At the r²SCAN level, the neutral oxygen self-interstitial (O_i) in orthorhombic strontium gallate [Ama2, No. 40] (supercell of 42 atoms) shows a total spin moment per cell of 2 μ_B and a largest on-site spin moment of 1.336 μ_B. At the r²SCAN level, a neutral ruthenium-on-tantalum antisite defect (Ru_Ta) (site 4 of 4) in cubic RuTa15 [Pm-3m, No. 221] (Ru-rich case, periodic cell with 32 atoms) shows an E_f of -1.0 eV. According to rVV10, Pb3SnSe2Te2 [P4mm] has a calculated largest gap near EF of 0.247 eV and a calculated energy gap between occupied and unoccupied states of 0.247 eV. According to r²SCAN, a (110)-oriented surface of tetragonal anhydrous magnesium sulfate [I4_1/amd, No. 141] (11.6-Å-thick slab) has a surface formation energy of 0.5 J/m². At the MACE-MPA-0 (machine-learned potential) level, a germanium-for-aluminum substitution (Ge_Al) in hexagonal AgAl2AuO4 [P-6m2, No. 187] (site fraction 1/8) shows a substitution energy E_sub of 3.8 eV. According to r²SCAN, a (010)-oriented surface of orthorhombic Cu2Se3Si [Imm2, No. 44] (11.5-Å-thick slab) has a surface formation energy of 0.3 J/m². At the GGA-PBEsol level, a neutral scandium vacancy (V_Sc) in orthorhombic OSc2Zr [Cmmm, No. 65] (pure-element reservoirs, 36-atom supercell) shows an E_f of 2.2 eV. At the LDA level, tetragonal As4CaCo4La [P4/mmm, No. 123] shows a magnetic moment of 0.3 Bohr magnetons per atom. According to r²SCAN, orthorhombic Pd3Ti2 [Cmcm, No. 63] has a density of states N(E) averaged over approximately EF ± 0.4 eV of 0.788 states/eV per atom. At the HSE level, a (111)-oriented surface of cubic InTi3 [Pm-3m, No. 221] (4.7-Å-thick slab) shows a density of states N(E) averaged over approximately EF ± 0.2 eV of 1.284 states/eV per atom. At the HSE level, a slab model of the (111) surface of vanadium metal (thickness of about 8 Å, with substitution of the outermost V by W) shows a density of states N(E) averaged over approximately EF ± 0.2 eV of 0.649 states/eV per atom. At the GGA-PBEsol level, monoclinic Cd2PbSe3 [C2/c, No. 15] shows a calculated energy gap between occupied and unoccupied states of 0.000 eV. According to optB86b-vdW, a (10-10)-oriented surface of trigonal AgSe2Y [P-3m1, No. 164] (13.9-Å-thick slab) has a valence band maximum below the vacuum level of 5.3 eV. According to LDA, tetragonal Bi2CdK2Sr [P-4m2, No. 115] has a bulk modulus B of 24 GPa. At the LDA level, a neutral Y vacancy (14-fold site) in Y3Cu2Al [P4/mmm] (24-atom cell) shows a density of states N(E) averaged over approximately EF ± 0.4 eV of 0.719 states/eV per atom. At the GGA-PBEsol level, trigonal Ge4Ni4Pt3 [P3m1, No. 156] shows a density of states N(E) averaged over approximately EF ± 0.4 eV of 0.488 states/eV per atom. At the PBEsol+D3 level, a (100)-oriented surface of orthorhombic Ag2S3 [Fdd2, No. 43] (12.0-Å-thick slab) shows a valence band maximum below the vacuum level of 5.3 eV. According to HISS, a (10-10)-oriented surface of hexagonal cesium trichlorovanadate(II) (12.4-Å-thick slab) (remark: not the ground state) has an electron affinity of 0.7 eV. According to PET-OMAD-S (machine-learned potential), a (010)-oriented surface of monoclinic CaCd2Cs2S4 [C2/m, No. 12] (8.4-Å-thick slab) has a surface formation energy of 0.5 J/m². At the HSE level, Hg substituting for Au in Y6AuAg5 [P2/m] (1 in 4) shows a density of states N(E) averaged over approximately EF ± 0.4 eV of 0.539 states/eV per atom. According to GAM, the (110) surface of AuSnInSe3 [Cmcm] (11.5 Å film) (remark: doubtful: it includes the strain energy of another functional's geometry) has a surface formation energy of 0.1 J/m². According to LDA, a (100)-oriented surface of tetragonal dilithium cyanamide [I4/mmm, No. 139] (7.3-Å-thick slab) has a valence band maximum below the vacuum level of 5.2 eV. At the r²SCAN+D3(BJ) level, a neutral S-on-Se antisite (site 1 of 7) in In4Ga4SSe7 [P1] (32-atom cell, from the pure elements) shows an E_f of -0.1 eV. At the GGA-PBEsol level, a (110)-oriented surface of tetragonal AgAlLa4 [P4/mmm, No. 123] (5.4-Å-thick slab) shows a density of states N(E) averaged over approximately EF ± 0.2 eV of 1.159 states/eV per atom. According to r²SCAN, a (10-10)-oriented surface of hexagonal Al3Ge2Mg3Pt [P-62m, No. 189] (11.7-Å-thick slab) has a calculated bandgap energy of 0.0 eV. At the HSE level, Mn substituting for Sc in Sc4C3 [I-43d] (1 in 16) shows a calculated largest gap near EF of 0.644 eV, a calculated energy gap between occupied and unoccupied states of 0.000 eV, a total spin moment per cell of 4 μ_B and a largest on-site spin moment of 3.678 μ_B. According to MACE-MPA-0 (machine-learned potential), a (100)-oriented surface of monoclinic Cu7Pd3 [C2/m, No. 12] (12.9-Å-thick slab) has a surface formation energy of 1.5 J/m². At the GGA-PBEsol level, the (110) surface of CaScSe2 [P4/mmm] (14.0 Å film) shows a calculated bandgap energy of 0.0 eV. At the r²SCAN+rVV10 level, a sheet of CaGe2As2 [R-3m] (2 layers) shows a mean nearest-neighbour (NN) spacing of 2.657 Å, a vertical height h between the lowest and highest atoms of 14.75 Å and a mean layer spacing of 8.338 Å. At the HSE level, the (100) surface of InGa4As2Sb3 [I-4m2] (8.5 Å film) (remark: doubtful: it includes the strain energy of another functional's geometry) shows a surface formation energy of 0.5 J/m². At the PET-OMat-S (machine-learned potential) level, a (11-20)-oriented surface of hexagonal chromium(III) nitride [P6_3/mmc, No. 194] (4.0-Å-thick slab) shows a surface formation energy of 2.4 J/m². At the HSE level, a (001)-oriented surface of monoclinic Ag8Au2In [C2/m, No. 12] (12.5-Å-thick slab) shows a density of states N(E) averaged over approximately EF ± 0.2 eV of 0.235 states/eV per atom.